Computed values

Ba2CaFeO6 (space group Fm-3m), (110) surface, 8.7 Å film by GGA-PBEsol → work function φ 5.09 eV
PbSnS2 (space group C2/m), (010) surface, 8.2 Å film by PET-OMAD-S (machine-learned potential) → specific surface energy 0.24 J/m²
Be6Mn8Si6O24SeS (space group P23) by HSE06 hybrid DFT (remark: not the ground state) → magnetic moment 0.87 μ_B/atom
Ge2Si (space group P1), Bi substituting for Ge (site 2 of 8), 1 in 16 by DFT-LDA (remark: doubtful: it includes the strain energy of another functional's geometry) → energy of substitution 1.27 eV